- the reaction SiF* + H* → HF* + Si* on Si-terminated TaSi2(10-12): harmonic transition-state theory on optB88-vdW//rev-vdW-DF2 (remark: the same calculation in rev-vdW-DF2 missed its lab check on barriers) log10 of the forward rate constant in s⁻¹ at 200 °C, per site at unit coverages -9.9, log10 of the forward rate constant in s⁻¹ at 300 °C, per site at unit coverages -5.9, log10 of the forward rate constant in s⁻¹ at 400 °C, per site at unit coverages -3.0, log10 of the site-normalized backward rate constant in s⁻¹ at unit coverages, 300 °C 5.9
- the reaction cyclo[CH2CH2CH2CH2CH2CH2]* → cyclo[CH2CH2CH2CH2CH2CH]* + H* on Cu(111): harmonic transition-state theory on RPBE//rev-vdW-DF2 (remark: the reactant is unbound in this method, so this means little) log₁₀ of the forward rate constant k$_f$ (s⁻¹) at 200 °C -4.9, log₁₀ of the forward rate constant k$_f$ (s⁻¹) at 300 °C -1.9, log₁₀ of the forward rate constant k$_f$ (s⁻¹) at 400 °C 0.2